- BSG dielectric containing four boron atoms per 15 silicon atoms (represented by Si₃₀B₈O₇₂), one Ar atom, closest guest–host pair Ar···O at 2.65 Å, in one cell's bottleneck, bounded by a ring of 7 Si, 1 B and 8 O and centred 1.94 Å from the nearest atom of the glass without the guest: PBE0-D3(BJ) on r²SCAN+rVV10 geometries (remark: not checked against measurements; the glass is a bond-switching model) barrier to permeation (highest point of the easiest path through the glass, relative to the free gas) 1.45 eV, barrier to diffusion (highest point of the easiest path through the glass, relative to the lowest site) 1.68 eV
- Br atom transfer from adsorbed SiBrI₃ to the Si-terminated Mo₃Si(110) surface, leaving SiI₃*: harmonic transition-state theory on r²SCAN+rVV10//rev-vdW-DF2 (remark: the same calculation in rev-vdW-DF2 missed its lab check on barriers; it probably has a faster way to split; no saddle was found on the path) log10 of the forward rate constant in s⁻¹ (200 °C) 8.6, log10 of the forward rate constant in s⁻¹ (300 °C) 9.5, log10 of the forward rate constant in s⁻¹ (400 °C) 10.2, log10 of the backward rate constant in s⁻¹ (300 °C, per site at unit coverages) 5.9, log10 of the reaction probability per collision from the gas (300 °C) 0.0
- O(2×1)/Mo(110) with threefold-hollow adsorption at θ_O = 0.5, C atom (bonded to 2 O and C) of intact adsorbed acetic acid, at a coverage of 0.89/nm²: PBEsol ΔSCF on r²SCAN+rVV10 geometries (remark: not checked against measurements) core-level C 1s binding-energy shift (relative to C bonded to 2 O and C in gaseous AcOH, after adding the adsorbate-free surface's work function) -2.42 eV
- surface reaction SiHBr_ads → SiH_ads + Br_ads on tetragonal MoSi₂(110) terminated by both Mo and Si atoms: harmonic transition-state theory on optB88-vdW//rev-vdW-DF2 (remark: the same calculation in rev-vdW-DF2 missed its lab check on barriers) log10 of the forward rate constant in s⁻¹ (200 °C) 11.4, log10 of the forward rate constant in s⁻¹ (300 °C) 11.7, log10 of the forward rate constant in s⁻¹ (400 °C) 11.9, log10 of the backward rate constant in s⁻¹ (300 °C, per site at unit coverages) 7.0
- NH₃ adsorption on fluorinated rutile-phase TiO₂(110) (5.2 F_t and 5.2 F_br per nm²), 0.87 intact molecules per nm²: r²SCAN+rVV10 (remark: not checked against measurements; depends on the slab's thickness; the surface is metastable, as it has a lower form) adsorption energy (negative if bound) -0.88 eV
- β-Ga₂O₃(010) prehydroxylated to 5.8 terminal and 5.8 bridging OH per nm² and then modified by exchanging 8.7 OH per nm² for F, removal of one surface atom as GaF3(g), 1.37 nm² surface cell: rev-vdW-DF2//r²SCAN+rVV10 (remark: not checked against measurements; a rebuilt layer, which a real surface needn't reach; an upper bound) removal energy (at the easiest site found, with any ligands taken from the surface) 4.31 eV
- gas-phase reaction IrI3 + SiH4 → IrHI2 + SiH3I: r²SCAN-D4//PBE0-D3(BJ) (remark: not checked against measurements; a ground state's spin is unsure) reaction enthalpy at 298 K -32.4 kJ/mol
- silyl-transfer reaction RuCl₂(CO)₃ + SiH₄ → Ru(SiH₃)Cl(CO)₃ + HCl in the gas phase: transition-state theory with Eckart tunneling on ωB97M-V//ωB97X-D3(BJ) (remark: not checked against measurements) log10 of the reaction probability per collision (100 °C, high-pressure limit) -4.5, log10 of the reaction probability per collision (200 °C, high-pressure limit) -4.4, log10 of the reaction probability per collision (300 °C, high-pressure limit) -4.3, log10 of the reaction probability per collision (400 °C, high-pressure limit) -4.2
- bare, unpassivated (101̄0) GaN, Cl atom (bonded to Ga of the surface) of the adsorbed product of the step HfCl4 → HfCl3* + Cl*, at a coverage of 1.01/nm²: r²SCAN ΔSCF on r²SCAN+rVV10 geometries (remark: not checked against measurements; the product may have lower forms) core-level Cl 2p3/2 binding-energy shift (relative to Cl bonded to Hf in gaseous HfCl4) -3.05 eV, initial-state part of the Cl 2p3/2 shift (relative to Cl bonded to Hf in gaseous HfCl4) -1.56 eV, final-state (screening) part of the Cl 2p3/2 shift (relative to Cl bonded to Hf in gaseous HfCl4) -1.49 eV
- cubic cobalt disilicide in Fm3̄m, cubic, free-standing (111) slab, 3.07 nm thick,, atomic layers: 30, termination: Si on Co (both surfaces), as-cut outer layer spacing: 0.77 Å, adsorbate: F (ordered, top surface, 8.2 atoms/nm²), temperature: 300 K, current direction: [101̄], projection: atomic spheres: r2SCAN share of the ballistic conductance (layer 12 from the top, Si) 1.0 %, share of the ballistic conductance (layer 13 from the top, Si) 1.1 %, share of the ballistic conductance (layer 14 from the top, Co) 8.4 %, share of the ballistic conductance (layer 15 from the top, Si) 1.0 %, share of the ballistic conductance (layer 16 from the top, Si) 1.1 %, share of the ballistic conductance (layer 17 from the top, Co) 7.5 %
- (N₂)_i in amorphous In–Ga–Zn–O (In:Ga:Zn = 3:1:2), Fermi level at the bottom of the conduction band, with N₂ gas as the reference state: HSE06 (remark: a learned potential made the glass; not checked against measurements; without dispersion) standard deviation over sites beside voids of the formation energy (charge 0) 0.72 eV
- gas-phase DEA reaction CoClBr₂ + e⁻ → CoBr₂ + Cl⁻: ωB97M-V//ωB97X-D3(BJ) (remark: not checked against measurements) thermochemical threshold energy at 0 K -1.94 eV
- Al(CH₃)₂ClI* dissociation into Al(CH₃)ClI* and CH₃* on the Al/Sc-terminated Al₃Sc(111) surface: optB88-vdW//rev-vdW-DF2 (remark: this method puts whole depositions too far uphill) reaction energy (each species adsorbed separately) -0.30 eV
- HF/IrAl(110) with mixed Al/Ir termination: RPBE//rev-vdW-DF2 (remark: the same calculation in rev-vdW-DF2 missed its lab check) adsorption energy (negative if bound) 0.00 eV
- the aqueous conversion of [Al(HO2)(OH)(H2O)4]⁺ (octahedral, singlet, ligand bound by 1 O, protonated at O) to [Al(HO2)(OH)(H2O)3]⁺ (trigonal bipyramidal, singlet, ligand bound by 1 O, protonated at O), balanced by liquid water; ligand, in any protonation state: peroxide: LC-ωPBE-D3(BJ)/SMD//B3LYP-D4 with no outer waters (remark: not checked against measurements) standard Gibbs energy change at 25 °C 2.2 kJ/mol
- monoclinic HfO2(010) between Mo(110) electrodes, O atom (bonded to 4 Hf at 2.08 to 2.17 Å; 4.1 Å into the monoclinic HfO2(010) from the electrode's outer plane) in a stack: LAK ΔSCF on r²SCAN geometries (remark: atoms' shifts narrowly missed their lab check; one small model of the interface; the shift's zero is unsure by a few tenths of an eV) core-level O 1s binding-energy shift (relative to the mean line 3 to 5.5 Å from the metal in the monoclinic HfO2(010)) 0.38 eV